We ran optB88-vdW on O5 Ta2 [Pmm2] and found that its calculated energy band gap is 1.88 eV. Experimentally, O5 Ta2 (phase not stated) has a band gap of 4.0 eV (approximate).
We ran SCAN on cinnabar-type CdTe ((10-10) biaxial strain, ε = +3%) and found that its calculated energy band gap is 0.15 eV. Experimentally, unstrained CdTe (zinc blende, F-43m) has a band gap of 1.5 eV.
When β-Si3N4 [P63/m] is calculated with HSE06@PBE, the calculated energy band gap is 5.78 eV. As measured, Si3N4 (amorphous) has a band gap of 5.0 eV (298 K).
When Al1 Ga1 N1 P1 [Pmm2] is calculated with DFT (PBE), the calculated energy band gap is 0.00 eV.
We ran DFT (r2SCAN) on rock-salt InN [Fm-3m] (uniaxially strained by +1.5% along [001]) and found that its calculated energy band gap is 0.33 eV. Measurements on unstrained InN (phase not stated) find a band gap of 0.7 eV (approximate, revised value).
We ran DFT (LDA) on N2 Ta1 W1 [Pmm2] ((010) biaxial strain, ε = +3%) and found that its calculated energy band gap is 0.00 eV.
When As1 Ge1 N1 Pb1 [P3m1] is calculated with DFT (PBEsol), the calculated energy band gap is 0.00 eV.
We ran DFT (LDA) on CoNi4Si10 [C2/m] (+3% uniaxial strain along [010]) and found that its calculated energy band gap is 0.00 eV.
When ordered Hf₀.₃₇₅Ti₀.₆₂₅N [Pmmm] (+1.6% [100] uniaxial strain, lateral dimensions fixed) is calculated with DFT (PBE), the calculated energy band gap is 0.00 eV.
We ran DFT (r2SCAN) on ordered Mg₃Sb₁.₅As₀.₅ [R-3m] (pressure: 3 GPa) and found that its calculated energy band gap is 0.49 eV.
We ran HSE06+D3(BJ) on O3 Sr1 Ti1 [P4mm] and found that its calculated energy band gap is 3.35 eV. As measured, O3 Sr1 Ti1 (perovskite) has a band gap of 3.2 eV (n-type anode, band-gap light photon energy).
We ran HSE06@PBE on Ba3 Nb2 O9 Pb1 [P6₃/mmc] ((0001) biaxial strain, ε = +1%) and found that its calculated energy band gap is 3.93 eV.